Q: What does PBE+D3(BJ) give for Ta incorporated on the W sublattice (TaW) (site 1 of 2) in W3MoS8 (P-6m2, #187) (with 16.7% tantalum) (remark: doubtful)?
A: The total spin moment ms of the cell is 0.160 μB and the largest single-site spin moment (m_max) is 0.088 μB.

Q: What does DFT (PBEsol) give for S incorporated on the Br sublattice (SBr) in a sheet of hafnium nitride bromide (1 in every 8 substituted) (remark: doubtful)?
A: The total spin moment ms of the cell is 0.251 μB and the largest single-site spin moment (m_max) is 0.070 μB.

Q: What does HSE03 give for Ge incorporated on the As sublattice (GeAs) (site 1 of 4) in In5PAs4 (R3m, #160) (with 6.25% germanium) (remark: doubtful)?
A: The total spin moment ms of the cell is 0.000 μB and the largest single-site spin moment (m_max) is 0.000 μB.

Q: What does DFT-LDA give for Hg incorporated on the Y sublattice (HgY) in YAlN2 (R-3m, #166) (1 in every 7 substituted) (remark: doubtful)?
A: The total spin moment ms of the cell is 0.000 μB and the largest single-site spin moment (m_max) is 0.000 μB.

Task: estimate the rev-vdW-DF2 result for a neutral Mo vacancy defect (VMo) in 2H-molybdenum(IV) sulfide (24 atoms per supercell) (remark: doubtful: the moment doesn't fit the electron count, so bands are partly filled on this k-mesh).
Answer: total spin moment ms of the cell 1.872 μB and largest single-site spin moment (m_max) 0.237 μB

Q: What does DFT (PBEsol) give for a neutral N vacancy defect (VN) (site 5 of 8) in GeSi5N8 (Pm, #6) (28 atoms per supercell) (remark: doubtful)?
A: The total spin moment ms of the cell is 0.500 μB and the largest single-site spin moment (m_max) is 0.033 μB.

Task: estimate the vdW-DF-C09 result for Cd incorporated on the Ga sublattice (CdGa) (site 1 of 3) in InGa3Se3S (P3m1, #156) (with 8.33% cadmium) (remark: doubtful: a missing or small moment may come from starting with too little spin, or none).
Answer: total spin moment ms of the cell 0.000 μB and largest single-site spin moment (m_max) 0.000 μB

Q: What does DFT (PBEsol) give for a neutral C vacancy (site 2 of 6) in HfSiC2 (P3m1) (36-atom cell) (remark: doubtful: the moment doesn't fit the electron count, so bands are partly filled on this k-mesh)?
A: The total spin moment ms of the cell is 0.875 μB and the largest single-site spin moment (m_max) is 0.074 μB.

Q: What does DFT (PBE) give for In incorporated on the Si sublattice (InSi) in Mg2GeSiO6 (R3, #146) (1 in every 4 substituted)?
A: The total spin moment ms of the cell is 0.998 μB and the largest single-site spin moment (m_max) is 0.076 μB.

Q: What does DFT-LDA give for a neutral As vacancy (site 2 of 5) in Ga4AlAs5 (Cm) (30-atom cell) (remark: doubtful)?
A: The total spin moment ms of the cell is 0.250 μB and the largest single-site spin moment (m_max) is 0.044 μB.

Q: What does mBJ give for H incorporated on the F sublattice (HF) in chromium trifluoride (R-3c, #167) (1 in every 24 substituted)?
A: The total spin moment ms of the cell is 24 μB and the largest single-site spin moment (m_max) is 2.778 μB.

Q: What does vdW-DF-cx give for P incorporated on the Te sublattice (PTe) (next to 3 Ga) in InGaTe2 (P-6m2, #187) (1 in every 16 substituted) (remark: doubtful: the moment doesn't fit the electron count, so bands are partly filled on this k-mesh)?
A: The total spin moment ms of the cell is 0.522 μB and the largest single-site spin moment (m_max) is 0.058 μB.

Q: What does PBEsol+D3(BJ) give for Ag incorporated on the Mg sublattice (AgMg) (site 3 of 3) in MgZnO2 (P3m1, #156) (with 11.1% silver)?
A: The total spin moment ms of the cell is 1 μB and the largest single-site spin moment (m_max) is 0.312 μB.

Task: estimate the DFT (PBEsol) result for a neutral N vacancy defect (VN) in AlBNP (P3m1, #156) (36-atom supercell, -1% in-plane biaxial strain, (0001)-oriented in the ordered crystal's frame) (remark: doubtful).
Answer: total spin moment ms of the cell 0.104 μB and largest single-site spin moment (m_max) 0.012 μB

Q: What does DFT (PBE) give for N incorporated on the O sublattice (NO) (site 3 of 3) in tungstic oxide (P21/c, #14) (with 4.17% nitrogen)?
A: The total spin moment ms of the cell is 1 μB and the largest single-site spin moment (m_max) is 0.625 μB.

Task: estimate the DFT (PBEsol) result for Hg substituting for Al (next to 1 As and 3 Sb) in In2Al2SbAs3 (R3m) (1 in 8) (remark: doubtful: the moment doesn't fit the electron count, so bands are partly filled on this k-mesh).
Answer: total spin moment ms of the cell 0.632 μB and largest single-site spin moment (m_max) 0.069 μB

Task: estimate the DFT (PBE) result for a neutral P vacancy defect (VP) (next to 1 Al and 3 Ga) in AlGaP2 (P3m1, #156) (32 atoms per supercell) (remark: doubtful: the moment doesn't fit the electron count, so bands are partly filled on this k-mesh).
Answer: total spin moment ms of the cell 0.558 μB and largest single-site spin moment (m_max) 0.051 μB

Q: What does LAK give for C incorporated on the N sublattice (CN) (site 2 of 6) in Y3Sc2AlN6 (P3m1, #156) (with 5.56% carbon)?
A: The total spin moment ms of the cell is 0.962 μB and the largest single-site spin moment (m_max) is 0.301 μB.

Q: What does vdW-DF-C09 give for a neutral Zn vacancy (site 2 of 3) in Zn3InGaO6 (R3m) (33-atom cell) (remark: doubtful: the moment doesn't fit the electron count, so bands are partly filled on this k-mesh)?
A: The total spin moment ms of the cell is 1.863 μB and the largest single-site spin moment (m_max) is 0.340 μB.

Q: What does DFT (PBEsol) give for a neutral P vacancy defect (VP) in a sheet of Cu2WP2Cl2 (28 atoms per supercell) (remark: doubtful: the moment doesn't fit the electron count, so bands are partly filled on this k-mesh)?
A: The total spin moment ms of the cell is 0.500 μB and the largest single-site spin moment (m_max) is 0.110 μB.

Q: What does PW91 give for a neutral In vacancy defect (VIn) in InAlPSb (R3m, #160) (28 atoms per supercell) (remark: doubtful: the moment doesn't fit the electron count, so bands are partly filled on this k-mesh)?
A: The total spin moment ms of the cell is 1.34 μB and the largest single-site spin moment (m_max) is 0.206 μB.

Q: What does r²SCAN+rVV10 give for Sc incorporated on the Sn sublattice (ScSn) in vacancy-ordered double perovskite cesium hexachlorostannate(IV) (1 in every 4 substituted) (remark: doubtful: the moment doesn't fit the electron count, so bands are partly filled on this k-mesh)?
A: The total spin moment ms of the cell is 0.822 μB and the largest single-site spin moment (m_max) is 0.087 μB.

Task: estimate the r²SCAN+D3(BJ) result for Nb incorporated on the Zr sublattice (NbZr) (site 1 of 2) in HfZr3O8 (P-4m2, #115) (1 in every 12 substituted).
Answer: total spin moment ms of the cell 1 μB and largest single-site spin moment (m_max) 0.466 μB

Q: What does DFT-LDA give for Y incorporated on the Zr sublattice (YZr) in zirconium oxide (Ccce, #68) (+2% biaxial strain in the (110) plane, 1/8 doping) (remark: doubtful)?
A: The total spin moment ms of the cell is 0.459 μB and the largest single-site spin moment (m_max) is 0.030 μB.

Q: What does DFT (PBE) give for a neutral Mn-on-Sn antisite (MnSn) in ilmenite-type manganese metastannate (R-3, #148) (40 atoms per supercell)?
A: The total spin moment ms of the cell is 3.002 μB and the largest single-site spin moment (m_max) is 4.446 μB.

Q: What does DFT (r2SCAN) give for a neutral Al vacancy defect (VAl) in In2AlN3 (Cmc21, #36) (24 atoms per supercell)?
A: The total spin moment ms of the cell is 3 μB and the largest single-site spin moment (m_max) is 0.541 μB.

Task: estimate the DFT (PBEsol) result for N substituting for O in wurtzite ZnO (P63mc) (5.56% N) (remark: doubtful).
Answer: total spin moment ms of the cell 0.905 μB

Q: What does PBE0 give for Sb incorporated on the Te sublattice (SbTe) (next to 3 Cd and 1 Zn) in CdZnSeTe (P3m1, #156) (with 25% antimony) (remark: doubtful)?
A: The total spin moment ms of the cell is 0.000 μB and the largest single-site spin moment (m_max) is 0.000 μB.

Task: estimate the revPBE result for a neutral N vacancy in AlN (F-43m) (54-atom cell).
Answer: total spin moment ms of the cell 0.999 μB and largest single-site spin moment (m_max) 0.111 μB

Task: estimate the DFT (PBE) result for Cu incorporated on the Zn sublattice (CuZn) in zinc orthosilicate phase II (1 in every 8 substituted).
Answer: total spin moment ms of the cell 0.999 μB and largest single-site spin moment (m_max) 0.618 μB

Task: estimate the TPSS result for Si incorporated on the N sublattice (SiN) (site 2 of 3) in Sc3InN4 (P4/mmm, #123) (-2.4% biaxial strain in the (001) plane, 1/16 doping) (remark: doubtful).
Answer: total spin moment ms of the cell 0.183 μB and largest single-site spin moment (m_max) 0.045 μB

Task: estimate the DFT (PBE) result for In incorporated on the Sn sublattice (InSn) in zinc tin trioxide (R3c, #161) (1 in every 8 substituted) (remark: doubtful: the moment doesn't fit the electron count, so bands are partly filled on this k-mesh).
Answer: total spin moment ms of the cell 0.677 μB and largest single-site spin moment (m_max) 0.057 μB